First-principles data

LC-ωPBE-D3(BJ)/SMD//B3LYP-D4 run on HF-mediated Si–N bond cleavage in the Si(NHSiH₃)(NH₂)₂-NHSiH₃ cluster model of SiN_x in water, plus 3 explicit H2O, etchant conc. 1 M, proceeding associatively (remark: this method missed its lab check; in ωB97M-V/SMD it lies below a neighboring minimum, so is no barrier from that side) finished: Gibbs energy of the second transition state relative to the separated reactants (2 H transfers, 25 °C) = 12.0 kJ/mol, Gibbs energy of the third transition state relative to the separated reactants (H transfer, 25 °C) = 15.8 kJ/mol, Gibbs energy of the fourth transition state relative to the separated reactants (Si-N breaks, 25 °C) = -1.3 kJ/mol
PBE0-D3(BJ)/SMD//B3LYP-D4 run on oxidation of the Ge-Si bond in the SiGe cluster model Ge(SiH₃)F₂-SiH₃ by aqueous peracetic acid, reactants plus 3 explicit H2O, etchant conc. 1 M, multistep oxidative route (remark: this method missed its lab check; no saddle was found, so a constrained structure stands in for it) finished: Gibbs energy of the second transition state relative to the separated reactants (Ge-Si breaks, 25 °C) = 66.7 kJ/mol
ωB97M-V/SMD//B3LYP-D4 run on breaking of the silicon-hydrogen bond in Si(GeH₃)₂(OH)-H (a molecular model of SiGe) by the F⁻ ion in water, plus 3 explicit H2O, etchant conc. 1 M, proceeding associatively (remark: this method missed its lab check; no saddle was found, so a constrained structure stands in for it) finished: Gibbs energy of the second transition state relative to the separated reactants (Si-H breaks, 25 °C) = 88.0 kJ/mol
PBE0-D3(BJ)/SMD//B3LYP-D4 run on Si–N bond cleavage in the silicon nitride cluster model Si(NH₂)₃-N(SiH₃)₂ by HF with H₃PO₄ in aqueous solution, 3 additional explicit water molecules, 1 M preassociated etchant, associative pathway (remark: this method missed its lab check; in ωB97M-V/SMD it lies below a neighboring minimum, so is no barrier from that side) finished: Gibbs energy of the second transition state relative to the separated reactants (H transfer, 25 °C) = -58.7 kJ/mol
LC-ωPBE-D3(BJ)/SMD//B3LYP-D4 run on reaction of H₂SO₄ with Ti(OH)₃–OTi(OH)₃ (model compound for TiO₂) that cleaves the Ti–O linkage in aqueous solution, reactants plus 3 explicit H2O, preformed etchant complex conc. 1 M, incoming group attaches to the metal first (remark: this method missed its lab check; in ωB97M-V/SMD it lies below a neighboring minimum, so is no barrier from that side; includes the metal's uptake of water; the metal may hold too few waters; forms with a further bridge, which can be much lower, were left out) finished: Gibbs energy of the second transition state relative to the separated reactants (Ti-O breaks, 25 °C) = -21.0 kJ/mol
ωB97M-V/SMD//B3LYP-D4 run on reaction of HCl with GeCl₂(OH)–OGeH₃ (model compound for GeO₂) that cleaves the Ge–O linkage in aqueous solution, 3 additional explicit water molecules, 1 M preassociated etchant, associative pathway (remark: this method missed its lab check; in ωB97M-V/SMD it lies below a neighboring minimum, so is no barrier from that side) finished: Gibbs energy of the second transition state relative to the separated reactants (H transfer, 25 °C) = 26.3 kJ/mol
ωB97M-V/C-PCM//B3LYP-D4 run on the aqueous cleavage of the Ge-Si bond of GeH2(SiH3)-SiH3 (a cluster model of SiGe) by water (helped by F⁻), 3 further explicit waters, etchant at 1 mol/L, direct path with no adduct (remark: this method missed its lab check; in ωB97M-V/SMD it lies below a neighboring minimum, so is no barrier from that side) finished: Gibbs energy of the second transition state relative to the separated reactants (2 H transfers, 25 °C) = 163.5 kJ/mol
PBE0-D3(BJ)/SMD//B3LYP-D4 run on HF-mediated Si–N bond cleavage in the Si(NHSiH₃)F₂-NHSiH₃ cluster model of SiN_x in water, plus 3 explicit H2O, etchant conc. 1 M, proceeding associatively (remark: this method missed its lab check; in ωB97M-V/SMD it lies below a neighboring minimum, so is no barrier from that side) finished: Gibbs energy of the second transition state relative to the separated reactants (H transfer, 25 °C) = 10.7 kJ/mol
LC-ωPBE-D3(BJ)/SMD//B3LYP-D4 run on the aqueous cleavage of the Si-O bond of Si(CH=CH2)(OH)2-OSiH3 (a cluster model of a low-k film or a silane's monolayer) by water (helped by H3PO4), 3 further explicit waters, etchant at 1 mol/L, associative path (remark: this method missed its lab check; in ωB97M-V/SMD it lies below a neighboring minimum, so is no barrier from that side) finished: Gibbs energy of the second transition state relative to the separated reactants (H transfer, 25 °C) = 78.9 kJ/mol
r2SCAN-D4/SMD//B3LYP-D4 run on oxidation of the In–P bond in In(OH)₂(H₂O)-PH₂ (a cluster model of InP) by aqueous H₂O₂ in the presence of H₃O⁺, nonconcerted oxidation, 3 additional explicit H₂O, 1 M preformed etchant complex (remark: this method missed its lab check; no saddle was found, so a constrained structure stands in for it; includes the metal's uptake of water; the metal may hold too few waters) finished: Gibbs energy of the second transition state relative to the separated reactants (In-O forms, 25 °C) = -335.7 kJ/mol
DLPNO-CCSD(T)/CBS//B3LYP-D4 plus ωB97M-V/SMD solvation run on the aqueous cleavage of the Si-H bond of Si(SiH3)(PH2)(OH)-H (a cluster model of silicon with phosphorus) by F⁻, 3 further explicit waters, etchant at 1 mol/L, associative path (remark: this method missed its lab check; no saddle was found, so a constrained structure stands in for it) finished: Gibbs energy of the second transition state relative to the separated reactants (Si-H breaks, 25 °C) = 94.1 kJ/mol
r2SCAN-D4/SMD//B3LYP-D4 run on aqueous cleavage of the Ge-O bond of GeH2(GeH3)-OH (a cluster model of germanium) by HF with H3O⁺, 3 additional explicit water molecules, 1 M preassociated etchant, associative pathway (remark: this method missed its lab check; no saddle was found, so a constrained structure stands in for it) finished: Gibbs energy of the second transition state relative to the separated reactants (Ge-O breaks, 25 °C) = 18.9 kJ/mol
r2SCAN-D4/SMD//B3LYP-D4 run on Si-N scission by HF (aqueous, H-rich nitride or polysilazane cluster model SiH(NH₂)₂-NHSiH₃), plus 3 explicit H2O, etchant conc. 1 M, proceeding associatively (remark: this method missed its lab check; in ωB97M-V/SMD it lies below a neighboring minimum, so is no barrier from that side) finished: Gibbs energy of the second transition state relative to the separated reactants (H transfer, 25 °C) = -21.9 kJ/mol, Gibbs energy of the fourth transition state relative to the separated reactants (H transfer, 25 °C) = -44.0 kJ/mol
ωB97M-V/SMD//B3LYP-D4 run on Si(OH)₂F–OSiH₃ + H2O (aqueous Si–O cleavage assisted by HF, SiO₂ cluster model), plus 3 explicit H2O, etchant conc. 1 M, proceeding associatively (remark: this method missed its lab check; in ωB97M-V/SMD it lies below a neighboring minimum, so is no barrier from that side) finished: Gibbs energy of the second transition state relative to the separated reactants (H transfer, 25 °C) = 57.7 kJ/mol
ωB97M-V/SMD//B3LYP-D4 run on cleavage of the In–O bond by H₂O₂ (O–O bond retained) in water for the In(OH)F(H₂O)-OIn(OH)₂(H₂O) cluster model of In₂O₃, 3 added explicit waters, c(etchant) = 1 mol/L, via initial addition of the new group to the metal (remark: this method missed its lab check; in ωB97M-V/SMD it lies below a neighboring minimum, so is no barrier from that side; includes the metal's uptake of water; the metal may hold too few waters; forms with a further bridge, which can be much lower, were left out) finished: Gibbs energy of the second transition state relative to the separated reactants (H transfer, 25 °C) = -38.5 kJ/mol
ωB97M-V/C-PCM//B3LYP-D4 run on HF-mediated Si–N bond cleavage in the Si(NH₂)₃-NHSiH₃ cluster model of SiN_x in water, plus 3 explicit H2O, etchant conc. 1 M, proceeding associatively (remark: this method missed its lab check; in ωB97M-V/SMD it lies below a neighboring minimum, so is no barrier from that side) finished: Gibbs energy of the second transition state relative to the separated reactants (H transfer, 25 °C) = 10.9 kJ/mol, Gibbs energy of the fourth transition state relative to the separated reactants (Si-N breaks, 25 °C) = -2.0 kJ/mol
ωB97M-V/C-PCM//B3LYP-D4 run on aqueous Si-O scission with the HF/H₃O⁺ pair as the etchant (Si(OSiH₃)₃-OSiH₃ cluster for SiO₂), 3 additional explicit water molecules, 1 M preassociated etchant, associative pathway (remark: this method missed its lab check; in ωB97M-V/SMD it lies below a neighboring minimum, so is no barrier from that side) finished: Gibbs energy of the second transition state relative to the separated reactants (H transfer, 25 °C) = 83.4 kJ/mol, Gibbs energy of the third transition state relative to the separated reactants (Si-O breaks, 25 °C) = 58.7 kJ/mol
r2SCAN-D4/SMD//B3LYP-D4 run on neutral aqueous hydrolysis of SiH₃-F at the Si–F bond, 3 additional explicit water molecules, pure water, associative mechanism (remark: this method missed its lab check; in ωB97M-V/SMD it lies below a neighboring minimum, so is no barrier from that side) finished: Gibbs energy of the second transition state relative to the separated reactants (2 H transfers, 25 °C) = 47.2 kJ/mol, Gibbs energy of the third transition state relative to the separated reactants (Si-F breaks and 2 H transfers, 25 °C) = 50.4 kJ/mol
ωB97M-V/SMD//B3LYP-D4 run on the aqueous cleavage of the In-Sb bond of In(OH)2(H2O)-SbH2 (a cluster model of InSb) by water, 3 further explicit waters, in pure water, hydrolysis (remark: this method missed its lab check; no saddle was found, so a constrained structure stands in for it; includes the metal's uptake of water; the metal may hold too few waters) finished: Gibbs energy of the second transition state relative to the separated reactants (In-Sb breaks, 25 °C) = 69.9 kJ/mol
ωB97M-V/SMD//B3LYP-D4 run on the aqueous cleavage of the B-O bond of B(OH)2-OSi(OH)3 (a cluster model of borosilicate glass) by H3PO4 with H3O⁺, 3 further explicit waters, etchant at 1 mol/L, its parts already together, associative path (remark: this method missed its lab check; in ωB97M-V/SMD it lies below a neighboring minimum, so is no barrier from that side) finished: Gibbs energy of the second transition state relative to the separated reactants (H transfer, 25 °C) = 52.9 kJ/mol, Gibbs energy of the third transition state relative to the separated reactants (B-O breaks, 25 °C) = 51.7 kJ/mol
r2SCAN-D4/SMD//B3LYP-D4 run on Si–Si scission by OH⁻(aq) at SiF-Si in a Si(111) cluster model (corner site, H-terminated Si10 cage), plus 3 explicit H2O, etchant conc. 1 M, proceeding associatively (remark: this method missed its lab check; no saddle was found, so a constrained structure stands in for it) finished: Gibbs energy of the second transition state relative to the separated reactants (Si-Si breaks, 25 °C) = 8.5 kJ/mol
ωB97M-V/SMD//B3LYP-D4 run on oxidative attack of aqueous H₂SO₅ on the Si–C bond of the SiF₃-CH₃ cluster used to model a low-κ organosilicate, nonconcerted oxidation, 3 additional explicit H₂O, 1 M preformed etchant complex (remark: this method missed its lab check; probably too high, as this functional overestimates saddles with a long O-O bond) finished: Gibbs energy of the second transition state relative to the separated reactants (C-O forms, Si-C breaks, O-O breaks and H transfer, 25 °C) = 158.6 kJ/mol
PBE0-D3(BJ)/SMD//B3LYP-D4 run on Si(SiH₃)₃–Cl + NH₃ reaction in water (Si–Cl cleavage, cluster model of Si following a halogen etch), plus 3 explicit H2O, etchant conc. 1 M, proceeding associatively (remark: this method missed its lab check; no saddle was found, so a constrained structure stands in for it) finished: Gibbs energy of the second transition state relative to the separated reactants (Si-Cl breaks, 25 °C) = 49.0 kJ/mol
r2SCAN-D4/SMD//B3LYP-D4 run on Si-O bond breaking by acid hydrolysis (H₃O⁺, aqueous) in the Si(OH)₂F-OSiH₃ cluster model of SiO₂, 1 further explicit water, etchant at 1 mol/L, associative path (remark: this method missed its lab check; a structure keeps a stray imaginary mode; with so few waters the separated reactants lie too high, so the etchant seems too reactive) finished: Gibbs energy of the second transition state relative to the separated reactants (Si-O breaks and H transfer, 25 °C) = 82.9 kJ/mol
PBE0-D3(BJ)/SMD//B3LYP-D4 run on NH₃-mediated Si–N bond cleavage in the Si(OH)₃-N(SiH₃)₂ cluster model of SiN_x in water, plus 3 explicit H2O, etchant conc. 1 M, proceeding associatively (remark: this method missed its lab check; in ωB97M-V/SMD it lies below a neighboring minimum, so is no barrier from that side) finished: Gibbs energy of the second transition state relative to the separated reactants (Si-N breaks, 25 °C) = 88.6 kJ/mol
DLPNO-CCSD(T)/CBS//B3LYP-D4 plus ωB97M-V/SMD solvation run on OH⁻-induced splitting of Si(NH₂)₃-NHCH₃ (SiCN model cluster) at its Si–N bond under aqueous conditions, plus 3 explicit H2O, etchant conc. 1 M, proceeding associatively (remark: this method missed its lab check; in ωB97M-V/SMD it lies below a neighboring minimum, so is no barrier from that side) finished: Gibbs energy of the second transition state relative to the separated reactants (H transfer, 25 °C) = 43.3 kJ/mol, Gibbs energy of the third transition state relative to the separated reactants (Si-N breaks, 25 °C) = 22.9 kJ/mol
PBE0-D3(BJ)/SMD//B3LYP-D4 run on the aqueous cleavage of the Si-O bond of Si(OH)2F-OSi(OH)3 (a cluster model of SiO2) by HF2⁻ with NH4⁺, 3 further explicit waters, etchant at 1 mol/L, its parts already together, associative path (remark: this method missed its lab check; in ωB97M-V/SMD it lies below a neighboring minimum, so is no barrier from that side) finished: Gibbs energy of the second transition state relative to the separated reactants (2 H transfers, 25 °C) = 35.9 kJ/mol
DLPNO-CCSD(T)/CBS//B3LYP-D4 plus ωB97M-V/SMD solvation run on wet-etch step in which F⁻(aq) cleaves the B-O bond of B(OH)F-OSi(OH)₃ (model cluster for borosilicate glass), plus 3 explicit H2O, etchant conc. 1 M, proceeding associatively (remark: this method missed its lab check; no saddle was found, so a constrained structure stands in for it) finished: Gibbs energy of the second transition state relative to the separated reactants (B-O breaks, 25 °C) = 65.0 kJ/mol
ωB97M-V/SMD//B3LYP-D4 run on aqueous cleavage of the Si-O bond of Si((CH2)3NH2)(OH)2-OSiH3 (a cluster model of a low-k film or a silane's monolayer) by HF with H3O⁺, 3 additional explicit water molecules, 1 M preassociated etchant, associative pathway (remark: this method missed its lab check; in ωB97M-V/SMD it lies below a neighboring minimum, so is no barrier from that side) finished: Gibbs energy of the second transition state relative to the separated reactants (H transfer, 25 °C) = -21.2 kJ/mol
ωB97M-V/C-PCM//B3LYP-D4 run on the aqueous cleavage of the B-F bond of [B(OH)F2-F]⁻ by water (helped by HF), 3 further explicit waters, etchant at 1 mol/L, dissociative path (remark: this method missed its lab check; no saddle was found, so a constrained structure stands in for it) finished: Gibbs energy of the second transition state relative to the separated reactants (B-O forms, 25 °C) = 82.5 kJ/mol
PBE0-D3(BJ)/SMD//B3LYP-D4 run on Si–N bond cleavage in the silicon nitride cluster model Si(NH₂)₃-NH₂ by HF with H₃PO₄ in aqueous solution, 3 additional explicit water molecules, 1 M preassociated etchant, associative pathway (remark: this method missed its lab check; in ωB97M-V/SMD it lies below a neighboring minimum, so is no barrier from that side) finished: Gibbs energy of the second transition state relative to the separated reactants (H transfer, 25 °C) = -95.7 kJ/mol
LC-ωPBE-D3(BJ)/SMD//B3LYP-D4 run on the aqueous cleavage of the Si-O bond of Si(OH)2(O⁻)-OSiH3 (a cluster model of SiO2 in an alkali) by acid hydrolysis with H3O⁺, 3 further explicit waters, etchant at 1 mol/L, associative path (remark: this method missed its lab check; in ωB97M-V/SMD it lies below a neighboring minimum, so is no barrier from that side) finished: Gibbs energy of the second transition state relative to the separated reactants (2 H transfers, 25 °C) = 3.3 kJ/mol, Gibbs energy of the third transition state relative to the separated reactants (Si-O breaks and H transfer, 25 °C) = 2.4 kJ/mol